Calculated properties

Task: estimate the PBE0-D3(BJ)//ωB97X-D3(BJ) result for the gas-phase dissociation TaClBr4 → TaBr4 + Cl (remark: not checked against measurements).
Answer: bond dissociation energy (BDE) at 0 K 3.54 eV

Q: What does r2SCAN+rVV10 give for Sc-substituted wurtzite GaN (8.33% cation-site substitution) ((0001) epitaxial film, biaxial strain of -1%, alloy modelled by one Ga44Sc4N48 SQS, spatially uniform P reversal passing through hexagonal BN-like layers)?
A: The saddle-point volume per cation site is 22.46 Å3, the c/a ratio at the transition state is 1.623 and the calculated band-gap energy (at the transition state) is 2.6 eV.

Task: estimate the RPBE//r2SCAN+rVV10 result for the reaction PH3(g) → PH2* + H* (dissociative adsorption) at the two atoms of one dimer (bare As and bare As) on GaAs (001) (clean, c(4x4) beta reconstruction) (dimer at the centre of its block, simulation cell of 1.28 nm²) (remark: not checked against measurements).
Answer: E_ads of the unreacted molecule (negative = bound) 0.13 eV

Q: What does HSE06 on r2SCAN+rVV10 geometries give for polar orthorhombic (Pca21) ZrO2 with La on 6.25% of the cation sites and Ta on 6.25% of the cation sites ((001) film at +2% biaxial strain, one quasi-random Zr28La2Ta2O64 cell) (remark: not checked against measurements)?
A: The calculated band-gap energy (counting any defect levels) is 5.3 eV.

Task: estimate the PBEsol result for wurtzite GaN co-doped with Ca (4.17% of cation sites) and Hf (4.17% of cation sites) (zero pressure, single Ga44Ca2Hf2N48 SQS realization, uniform (no nucleation or domain walls) switching through the layered hexagonal structure) (remark: not checked against measurements).
Answer: ΔEsw (switching barrier) 389.7 meV per formula unit, E_reversed − E_initial (dopants fixed in place) 3.4 meV per formula unit and c-axis spontaneous polarization, half the polarization change on switching 129.1 μC/cm²

Q: What does HSE06 give for a vacancy of Ge next to interstitial H in rutile GeO2 in P42/mnm (charge -2, spin 1/2, about Cs symmetry, nucleus: Ge with 6 O at 1.76 to 1.97 Å, 1.91 Å from the atom with the most spin) (remark: the isotropic part lacks core polarization)?
A: The ⁷³Ge hyperfine principal value A1 (ordered by increasing magnitude) is 9.81 MHz, the ⁷³Ge A-tensor principal component (second largest in magnitude) is 10.1 MHz and the largest-magnitude principal value of the ⁷³Ge hyperfine tensor is 11.0 MHz.

Task: estimate the r2SCAN result for an Al atom inserted into amorphous Ti38B25N37 (relaxed from the largest voids, site-averaged) (remark: not checked against measurements; a learned potential made the glass).
Answer: dissolution energy relative to bulk Al 0.01 eV

Q: What does ωB97X-D3(BJ) give for the transition state of the gas-phase abstraction Ru(cymene)(tmm) + CH3 → Ru(cyclo[C(C(CH3)2)CHCHC(CH3)CHCH])(tmm) + CH4 (doublet path; cymene: p-cymene, tmm: trimethylenemethane)?
A: The imag. freq. (abs. value) is 1618 1/cm, the sum of Hirshfeld charges on the atoms of the first reactant is 0.01 e and the summed atomic spin populations Σρ_spin of the reactant 1 fragment is 0.46.